Computed values

According to rev-vdW-DF2, the reaction Rh(CH2CHCH2)(CO)2* → Rh(CO)2* + CH2CHCH2* on Rh(111) precovered with 7.9 O per nm² (1.01 nm² cell) (remark: the layer rearranges into a higher form than its reference, and a lower one may exist; the search may have missed a lower arrangement of the layer; DFT didn't follow the whole path) has a dTS(Rh-C), breaking bond of 2.36 Å, an absolute value of the transition-state imaginary frequency, frozen slab of 119 cm⁻¹, a net Bader charge of the adsorbate at the transition state of 0.10 e and a ZPE correction to Ea,fwd of -0.04 eV.